DFT results

orthorhombic Mg2PdO4 (Cmmm) / r2SCAN / gap slope with pressure -2.7 meV/GPa / theoretical gap slope with log volume 0.32 eV / theoretical least direct gap slope with log volume 0.32 eV / hydrostatic bulk modulus 121 GPa
Ca2GeB2O7 (P-421m) / r2SCAN / gap slope with pressure 58.4 meV/GPa / theoretical gap slope with log volume -8.39 eV / theoretical least direct gap slope with log volume -8.62 eV / hydrostatic bulk modulus 144 GPa
SbO(SO4) (P-1) / r2SCAN / gap slope with pressure -4.3 meV/GPa / theoretical gap slope with log volume 0.16 eV / theoretical least direct gap slope with log volume -0.08 eV / hydrostatic bulk modulus 36.4 GPa
triclinic Ag2CuAsO4 (P1) / r2SCAN / gap slope with pressure -4.0 meV/GPa / theoretical gap slope with log volume 0.28 eV / theoretical least direct gap slope with log volume 0.89 eV / hydrostatic bulk modulus 71.6 GPa
stillwellite-type calcium borophosphate / r2SCAN / gap slope with pressure 33.2 meV/GPa / theoretical gap slope with log volume -3.56 eV / theoretical least direct gap slope with log volume -3.56 eV / hydrostatic bulk modulus 107 GPa
rhombohedral AuCrF6 (R-3) / r2SCAN+U / gap slope with pressure 5.8 meV/GPa / theoretical gap slope with log volume -0.27 eV / theoretical least direct gap slope with log volume -0.12 eV / log moment slope with log volume -0.01 / hydrostatic bulk modulus 46.0 GPa
Ba3Zr2Se7 (I4/mmm) / r2SCAN+rVV10 / gap slope with pressure -31.1 meV/GPa / theoretical gap slope with log volume 1.76 eV / theoretical least direct gap slope with log volume 2.21 eV / hydrostatic bulk modulus 56.5 GPa
orthorhombic SrBi3CuS6 (Pmc21) / r2SCAN / gap slope with pressure 24.4 meV/GPa / theoretical gap slope with log volume -0.95 eV / theoretical least direct gap slope with log volume -0.91 eV / hydrostatic bulk modulus 38.9 GPa
NaPbB5O9 (P21/c) / r2SCAN / gap slope with pressure 90.0 meV/GPa / theoretical gap slope with log volume -2.71 eV / theoretical least direct gap slope with log volume -3.04 eV / hydrostatic bulk modulus 30.1 GPa
rhombohedral MgAl2Se4 (R-3m) / r2SCAN+rVV10 / gap slope with pressure 77.7 meV/GPa / theoretical gap slope with log volume -2.61 eV / theoretical least direct gap slope with log volume -2.61 eV / hydrostatic bulk modulus 33.6 GPa
orthorhombic C6H6MnO6S (Pnma) / r2SCAN+rVV10 / gap slope with pressure -171 meV/GPa / theoretical gap slope with log volume 4.03 eV / theoretical least direct gap slope with log volume 3.81 eV / log moment slope with log volume 0.03 / hydrostatic bulk modulus 23.5 GPa
rhombohedral CuSb3(PO4)6 (R3) / r2SCAN / gap slope with pressure 35.8 meV/GPa / theoretical gap slope with log volume -2.64 eV / theoretical least direct gap slope with log volume -4.20 eV / log moment slope with log volume 0.02 / hydrostatic bulk modulus 73.7 GPa
monoclinic Y2Mo4O15 (P21/c) / r2SCAN / gap slope with pressure 10.0 meV/GPa / theoretical gap slope with log volume -0.43 eV / theoretical least direct gap slope with log volume 0.47 eV / hydrostatic bulk modulus 43.3 GPa
monoclinic Ba5SrO6 (C2/m) / r2SCAN / gap slope with pressure -38.1 meV/GPa / theoretical gap slope with log volume 2.96 eV / theoretical least direct gap slope with log volume 2.96 eV / hydrostatic bulk modulus 77.6 GPa
monoclinic RhAsP (P21) / r2SCAN / gap slope with pressure 3.2 meV/GPa / theoretical gap slope with log volume -0.52 eV / theoretical least direct gap slope with log volume -0.36 eV / hydrostatic bulk modulus 161 GPa
Ba5Ru2O10 (P63/mmc) / r2SCAN / gap slope with pressure -18.7 meV/GPa / theoretical gap slope with log volume 1.57 eV / theoretical least direct gap slope with log volume 1.57 eV / log moment slope with log volume 0.17 / hydrostatic bulk modulus 83.9 GPa